Simulation summary

pristine monoclinic HfO2(001), surface Hf atom (bonded to 5 O, and to Cl of the adsorbate; 0.9 Å below the adsorbate-free surface's top heavy atom; one of 2 alike) beside reacted TiCl4 (split into Cl3Ti (on Hf and O) and Cl (on Hf)), adsorbed at an areal density of 0.95/nm²; PBEsol ΔSCF on r²SCAN+rVV10 geometries (remark: its lab check passed, but had no case like this; the surface is metastable, as it has a lower form; other products may be lower; less sure for a transition metal in a compound); core-level Hf 4f7/2 binding-energy shift (relative to the substrate's own line) -0.15 eV